DFT results

gaseous Si(iBu)Cl3, name: trichloro(isobutyl)silane | binary-encounter-Bethe (BEB) theory on Hartree-Fock orbitals with an ωB97M-V threshold (remark: not checked against measurements) | rate coefficient for ionization by electron impact (Maxwell–Boltzmann distribution, k_BT_e = 2 eV) 2.4e-16 m³/s | rate coefficient for ionization by electron impact (Maxwell–Boltzmann distribution, k_BT_e = 3 eV) 2.7e-15 m³/s | rate coefficient for ionization by electron impact (Maxwell–Boltzmann distribution, k_BT_e = 5 eV) 2.3e-14 m³/s | rate coefficient for ionization by electron impact (Maxwell–Boltzmann distribution, k_BT_e = 10 eV) 1.4e-13 m³/s
gas-phase dissociation ZrCl4(C2H4)⁺ (in loosely held pieces) → ZrCl3(C2H4)⁺ + Cl | ωB97M-V//ωB97X-D3(BJ) (remark: not checked against measurements; DFT may falsely share the charge between the ion's pieces) | E_diss at 0 K 1.46 eV
amorphous oxide of Ga and Zn in the atomic ratio 1:1, O atom (neighbours Ga at 1.90 Å (which has 4 O), Ga at 1.96 Å (4 O), Zn at 1.99 Å (3 O), Zn at 2.19 Å (4 O); 2.9 Å from the defect) at an O vacancy holding one H (charge 0; as H on metal; the missing O was bonded to 1 Ga and 2 Zn; nearest metals Ga at 1.6 Å, Zn at 1.7 Å, Zn at 2.3 Å, Ga at 3.2 Å and Ga at 3.4 Å) | LAK on r2SCAN geometries (remark: not checked against measurements; a learned potential made the glass; this form is never the stable one in HSE06) | one-third of the trace of the ¹⁷O hyperfine tensor -35.5 MHz | principal ¹⁷O HFCC (smallest in magnitude) -27.2 MHz | ¹⁷O hyperfine tensor eigenvalue of second-largest magnitude -27.4 MHz | ¹⁷O hyperfine tensor eigenvalue of greatest magnitude -52.0 MHz
clean Ru(0001) surface, C atom (in C6H5S; bonded to H and 2 C, and to Ru of the surface; C-C 1.44 Å, C-surface Ru 2.18 Å; one of 2 alike) of reacted PhSH (split into C6H5S (on Ru) and H (on Ru)), adsorbate coverage of 0.99 per nm² | PBEsol ΔSCF on r2SCAN+rVV10 geometries (remark: not checked against measurements; other products may be lower) | core-level C 1s binding-energy shift (relative to C bonded to H and 2 C in gaseous PhSH, 1.39 and 1.39 Å from its heavy neighbours, after adding the adsorbate-free surface's work function) -0.97 eV
Si (space group Fd-3m), V on Si's site at the 30° Shockley partial, Burgers vector 1/6⟨112⟩, line along ⟨110⟩, glide plane (111), core structure: glide set, with its core atoms paired along the line, one defect per 15.4 Å of line | r2SCAN | nearest-neighbour distance of V in the bulk, charge state -1 2.43 Å | net charge on the vanadium atom from Löwdin population analysis, for the bulk defect with total charge -1 0.72 e | Hirshfeld μ(V), bulk site, charge state -1 1.90 μB
ZrAl (space group Cmcm), stoichiometric compound | RPBE + transition-state theory with r2SCAN vibrations (remark: the same calculation in r2SCAN missed its lab check on diffusion in compounds; a lower path may exist) | Ea of the formula-unit net-transport diffusivity (not tracer) at 300 °C, ∥ b 4.57 eV | log10 of the mass-transport (not tracer) diffusion coefficient of whole formula units in cm²/s at 100 °C along the b axis -61.5 | log10 of the mass-transport (not tracer) diffusion coefficient of whole formula units in cm²/s at 300 °C along the b axis -40.0 | log10 of the mass-transport (not tracer) diffusion coefficient of whole formula units in cm²/s at 400 °C along the b axis -34.0
methylated amorphous SiO2 (a model of SiOCH), with 2.8 Si-CH3 and 1.4 OH per nm², reaction acetone → C3H6O(CH3)* (in which the surface's Si-C bond parts, with what it took from the surface in brackets), 1.45 nm² cell | HSE06-D3(BJ)//r2SCAN+rVV10 (remark: not checked against measurements; one patch of a glass that a learned potential made; the slab may have a lower form) | energy of the adsorbed products relative to the separated reactants -1.52 eV
Ni(CH3N(CH3)CH2C(CH3)O)(dmap) adsorbed on Al/Ni-terminated NiAl(110), dmap: 1-dimethylamino-2-propoxide | rev-vdW-DF2 | maximum Ni–O bond distance in the adsorbate 1.95 Å | maximum C–O bond distance in the adsorbate 1.49 Å | intramolecular Ni–N bond length of the adsorbed species 2.11 Å | maximum C–N bond distance in the adsorbate 1.49 Å
Cr-substituted AlN in the layered hexagonal phase, kept flat, with Cr at 8.33% cation-site occupancy, fully relaxed, single Al44Cr4N48 SQS | r2SCAN+rVV10 (remark: not checked against measurements) | unit-cell parameter a 3.309 Å | c-axis lattice constant 4.124 Å
gaseous Si(OH)(OtBu)2⁻, singlet, anion of: bis(tert-butoxo)(hydroxo)silicon | ωB97X-D3(BJ) | zero-point vibrational energy 7.247 eV
wurtzite ZnO, (0001) film at -2% biaxial strain | LDA (remark: not checked against measurements) | basal-plane static dielectric constant at fixed strain 9.14 | static relative permittivity εr along c at constant strain 9.73
B2 RuAl (space group Pm-3m), Cd on Al's site | RPBE (remark: not checked against measurements) | principal value of the isotropic elastic dipole tensor, P (positive = expansive) 8.3 eV
amorphous-phase AlF3, reaction Al* + F* + HCOOH(g) → Al(HCOO)* + HF(g) at a top Al atom (originally bonded to 5 F), periodic surface cell, 1.39 nm² in area | ωB97M-V//r2SCAN+rVV10 (remark: not checked against measurements; one site of one small amorphous model) | reaction energy for uptake of the ligand -0.43 eV
cleavage of the Ge-H bond in GeH(GeH3)2-H (Ge cluster model) by aqueous HF2⁻, explicit solvation by 3 extra waters, 1 molar etchant, direct channel, not via an adduct | r2SCAN-D4/SMD//B3LYP-D4 (remark: this method missed its lab check; ωB97M-V's barriers for Ge and SiGe are far above those from measured etch rates) | activation free energy at 25 °C (largest rise from the reactants or any earlier minimum) 121.2 kJ mol⁻¹ | log10(k_Eyring/s⁻¹) per bond at 25 °C with 1 mol/L etchant -8.4
isolated V⁰–Se⁰ atom pair, lowest-energy electronic solution found | scalar-relativistic r2SCAN | E(next) − E(lowest) for the electron configurations found at R = 2 Å 0.50 eV
amorphous In-Ga-Zn oxide (In:Ga:Zn = 2:1:1), O atom (bonded to 1 Ga and 2 Zn; 3.21 Å from the defect) at interstitial H (charge +1; as a hydroxyl; nearest metals Ga at 2.5 Å, Zn at 2.6 Å, In at 2.7 Å, Zn at 2.8 Å and In at 3.0 Å) | r2SCAN (remark: not checked against measurements; a learned potential made the glass; includes a lasting rearrangement of the glass; without the cell's charged background, about 0.2 eV higher per unit of positive charge; with the core hole its sign may differ) | initial-state contribution to the O 1s binding energy shift from the average over O atoms in the defect-free film -0.31 eV | O 1s binding energy shift without final-state effects, relative to the same atom in the absence of the defect 0.03 eV
otherwise H-covered Si(001)-2×1, reaction Ge2H6(g) → GeH3* + GeH3* (dissociative adsorption; GeH3 goes to the Si atom and GeH3 to the As atom) at the two atoms of one dimer (bare Si and bare As), 2.36 nm² cell | r2SCAN+rVV10 | Ge-Si internuclear distance across the new bond in the optimized product structure 2.37 Å | Ge-As internuclear distance across the new bond in the optimized product structure 2.42 Å
B82-Zr2Al (space group P63/mmc) | optB88-vdW//rev-vdW-DF2 | harmonic formation enthalpy at 298 K -0.364 eV per atom
CH3CH* dissociation into CH3* and CH* on Rh(111) | rev-vdW-DF2 | breaking C–C bond length in the transition state 1.90 Å | magnitude of the imaginary frequency at the transition state in the rigid-slab approximation 463 cm-1 | q_Bader(ads) at the TS -0.24 e | ZPE difference between transition state and initial state -0.02 eV
gas-phase electron-impact dissociative ionization GeH2(NH3) + e⁻ → NH3⁺ + GeH2 + 2e⁻ | CCSD(T)//ωB97X-D3(BJ) (remark: not checked against measurements) | thermodynamic threshold energy at 0 K 11.01 eV
BCl3 on the diamond (100) (2×1) reconstructed surface with each dimer atom capped by one H, coverage 0.99 × 10¹⁴ cm⁻², molecular state | r2SCAN+rVV10 | adsorbate charge state from Bader charge analysis (net charge, electron gain negative) -0.01 e | adsorption-induced vacuum level shift 0.01 eV
adsorbed O atom on (CH3)3CN-precovered Mo(110), (CH3)3CN precoverage 1.7 × 10¹⁴ cm⁻², slab area 1.75 × 10⁻¹⁴ cm² per cell | rev-vdW-DF2 | sum of net atomic Bader charges over the adsorbate -1.09 e | adsorption-induced work function change 0.00 eV | highest harmonic vibrational frequency of the adsorbate 479 cm-1
N-site-doped GaN (P63mc, [Si]/([Si]+[N]) = 2.78%, N_Si = 1.2×10²¹ cm⁻³), neutral dopants on a regular lattice, r2SCAN cell of the dopant-free crystal, SOC off | HSE06 on r2SCAN geometries (remark: not checked against measurements; the valence band edge is ill-defined) | shift due to doping of the lowest-energy majority-spin level arising from the splitting of the valence band maximum (VBM) -0.138 eV | spectral weight of the lowest component of the split valence band maximum in the majority-spin channel 75 % | doping-induced shift of the second-lowest level of the split valence band edge (majority spin) 1.055 eV | majority-spin spectral weight of the second-lowest VBM sublevel 18 %
fcc Ir(111) with 0.25 ML of Ir adatoms on random lattice sites, mean value from 2 model surfaces, 102 Å² per periodic surface cell | PBEsol + spin-orbit coupling + Boltzmann transport (remark: the same calculation in r2SCAN missed its lab check) | non-specularity 1 − p of electron scattering (0 if specular) 0.817 | (ρ − ρ_bulk)·d per surface of a thick film 5.09 μΩ cm nm
rutile germanium(IV) oxide, Al-on-Ge substitution (Al_{Ge}), charge -1, atom: Ge with 6 O at 1.85 to 1.91 Å, 2.8 Å from the defect | HSE06 ΔSCF on r2SCAN geometries (remark: such values missed their lab check) | Ge 2p binding energy shift with respect to the pristine bulk -0.43 eV
amorphous oxide of In and Ga in the atomic ratio 3:1, Ga atom (bonded to 4 O at 1.80 to 1.90 Å), quenched structure 3, no defects | LAK on r2SCAN geometries (remark: such values missed their lab check; a learned potential made the glass) | ⁷¹Ga quadrupole coupling constant (C_Q) 20.6 MHz
aqueous cleavage of the Si-O bond of Si(OH)3-OAl(OH)3⁻ (a cluster model of a silicate of Al) by HF with H3O⁺, microsolvated by 3 additional H2O, c(preassociated etchant) = 1 mol/L, associative path | r2SCAN-D4/SMD//B3LYP-D4 (remark: this method missed its lab check; in ωB97M-V/SMD it lies below a neighboring minimum, so is no barrier from that side; includes the metal's uptake of water; the metal may hold too few waters; forms with a further bridge, which can be much lower, were left out) | free energy of the second transition state (2 hydrogen transfers) with respect to the isolated reactants at 25 °C -15.2 kJ mol⁻¹ | ΔG‡ of TS4 (H transfer) measured from the separated reactants at 25 °C -11.8 kJ mol⁻¹
Pd adatom on a freestanding 1T-phase HfS2 monolayer | dielectric-dependent range-separated hybrid r2SCAN (remark: depends on the cell's size; such values missed their lab check) | (2+/+) charge transition level above the VBM 0.28 eV | (2+/+) charge transition level below the CBM 2.77 eV | ε(+2/+1) vs. vacuum -7.21 eV
N on O's site in amorphous In-Ga oxide (In:Ga = 1:2), mean over sites | HISS (remark: a learned potential made the glass; not checked against measurements, and a related check on crystals missed) | reaction energy for filling the oxygen vacancy with ½N2 (charge state 0 → -1, Fermi level at the CBM, negative if favorable) -0.79 eV | reaction energy for filling the oxygen vacancy with ½N2 (charge state +2 → -1, Fermi level at the CBM, negative if favorable) -1.85 eV
a-InGaZnO (In:Ga:Zn = 2:2:1), O atom (of those within 4 Å) whose 1s level changes most at interstitial H (charge -1) | r2SCAN (remark: such values missed their lab check; a learned potential made the glass; some sites aren't minima in HSE06; some sites include a lasting rearrangement of the glass; most sites probably have a lower form) | mean abs(C_Q) of ¹⁷O bonded to 3 In and 1 Ga (3 sites) 1.97 MHz | size of the quadrupole coupling C_Q of ¹⁷O (mean over the 3 sites where it's bonded to 4 In) 2.61 MHz | mean abs(C_Q) of ¹⁷O bonded to 1 In and 2 Ga (3 sites) 4.97 MHz | size of the quadrupole coupling C_Q of ¹⁷O (mean over the 4 sites where it's bonded to 1 In, 1 Ga and 1 Zn) 4.52 MHz
a-InGaZnO4 model prepared by cooling at 270 K/ps, O atom (bonded to 3 In and 1 Zn; 3.22 Å from the defect) at interstitial H (charge -1; as H on metal; nearest metals Zn at 1.7 Å, In at 1.8 Å, Ga at 2.5 Å, Zn at 3.3 Å and Zn at 3.3 Å) | LAK on r2SCAN geometries (remark: such values missed their lab check; a learned potential made the glass; usually not the lowest form at this charge) | ¹⁷O QCC (C_Q) -1.26 MHz
NbAl3 (niobium trialuminide) (space group I4/mmm), (213) surface plane, outer planes as cut: Al/Al/Al/Nb at depths of 0.0/0.4/0.7/1.1 Å, axes: 3.8 × 3.8 × 8.6 Å | optB88-vdW//rev-vdW-DF2 (remark: not checked against measurements) | surface energy per unit area (at mid-range chemical potentials) 1.87 J/m²